Calculated properties

## AgFO (P2₁/c)
r²SCAN results
formation enthalpy: -0.6 eV atom⁻¹